{"compound": "PtWS2Se2", "space_group": "#12", "method": "DFT (LDA)", "density of states within about 0.2 eV of the Fermi level [states/eV per atom]": 0.454}
{"compound": "BiYO4", "space_group": "#13", "method": "DFT-HSE06", "remark": "doubtful: it includes the strain energy of another functional's geometry", "energy of formation [eV/atom]": -2.0}
{"compound": "AlZnY2", "space_group": "#123", "method": "DFT-r2SCAN", "resistivity from phonons at 300 K (in the basal plane) [μΩ cm]": 32.51, "resistivity from phonons at 300 K (along c) [μΩ cm]": 35.95, "electron-phonon coupling constant λ": 0.320, "electrons' mean free path at 300 K [nm]": 6.511}
{"compound": "CaLiN", "space_group": "#131", "method": "DFT (LDA)", "lowest optical phonon at the zone centre (negative if imaginary) [cm⁻¹]": 193.3}
{"compound": "RbO3Cl", "space_group": "R3m", "method": "RS-DDH", "calculated band gap [eV]": 9.1}
{"compound": "La4O", "space_group": "#221", "method": "MACE-MPA-0 (machine-learned potential)", "remark": "without LO-TO splitting", "top optical phonon [cm-1]": 270}
{"compound": "TaNbCSn", "space_group": "#164", "method": "DFT-PBEsol", "energy of formation [eV/atom]": -0.5}
{"compound": "Al2SbBi", "space_group": "P-4m2", "method": "PET-OMAD-S (machine-learned potential)", "bulk modulus [GPa]": 47}
{"compound": "Ga4N3P", "space_group": "#156", "method": "DFT-HSE06", "lowest optical phonon at the zone centre (negative if imaginary) [cm⁻¹]": 74.74}
{"compound": "AgYSrS2Se", "space_group": "#63", "method": "DFT-PBEsol", "mean electron mass [m_e]": 0.86}
{"compound": "WTe3Se8", "space_group": "#166", "system": "at 4 GPa", "method": "rev-vdW-DF2", "volume [Å³/atom]": 25}
{"compound": "Li2MgSiSe4", "space_group": "#31", "method": "DFT-r2SCAN", "volume [Å³/atom]": 24}
{"compound": "ZnAgHfMg", "space_group": "#216", "method": "DFT (LDA)", "energy of formation [eV/atom]": -0.2}
{"compound": "Al2Ru5Nb2Ti", "space_group": "#123", "method": "r2SCAN+SOC", "energy of formation [eV/atom]": -0.6}
{"compound": "Ni2Al3", "space_group": "#71", "system": "biaxial ε_∥ = -1%, (100) plane", "method": "DFT-PBEsol", "volume [Å³/atom]": 13}
{"compound": "In2Pt2CdMg", "space_group": "#115", "system": "+2% (001) biaxial strain, out-of-plane dimension fixed", "method": "DFT-r2SCAN", "mean distance to the nearest neighbour [Å]": 2.782, "shortest distance from Cd to its first shell of neighbours [Å]": 2.808, "longest distance from Cd to its first shell of neighbours [Å]": 2.808}